Simulation summary

Crystal; Symmetry; Case; Functional; Remark; Result
Zn4SbB3O10; No. 8; -; PBE+D3; doubtful; hole effective mass m_h* harmonically averaged over directions 2.523 m_0
rocksalt strontium monoselenide; No. 225; under uniaxial strain of +2.4% in the [001] direction, other dimensions fixed; GLLB-SC; -; hole effective mass m_h* harmonically averaged over directions 0.533 m_0
TiSiC2; No. 156; -; PBEsol; -; hole effective mass m_h* harmonically averaged over directions 0.330 m_0
3R-MoSSe; No. 160; uniaxially strained by +2% along [11-20]; LDA; -; hole effective mass m_h* harmonically averaged over directions 0.714 m_0
Cu2InScO4; P-3m1; -; r2SCAN+D3(BJ); doubtful; hole effective mass m_h* harmonically averaged over directions 2.296 m_0
Rb2Pd3S4; No. 70; -; LAK; -; hole effective mass m_h* harmonically averaged over directions 4.568 m_0
Na3BN2; No. 14; -0.8% (100) biaxial strain; rev-vdW-DF2; -; hole effective mass m_h* harmonically averaged over directions 2.992 m_0
AlInN2; No. 8; +1.5% (001) biaxial strain; PBEsol; -; "hole effective mass m_h* harmonically averaged over directions 0.369 m_0; elastic strain energy 4.843 meV atom⁻¹; average in-plane stress (tensile positive) 3.984 GPa"